{"compound": "hafnium metal", "space_group": "P6_3/mmc", "system": "substitutional platinum atom (PtHf)", "method": "PBEsol on r²SCAN geometries", "remark": "not checked against measurements", "solution energy (against bulk Pt) [eV]": -1.18}